Formula; Symmetry; System; Method; Density of states within about 0.2 eV of the Fermi energy [states/eV per atom]
quicksilver; -; (101) thin film, ~12 Å thick, outermost Hg replaced by Cd; WC; 0.313
AgMgY; P-62m, No. 189; -; PBEsol; 0.874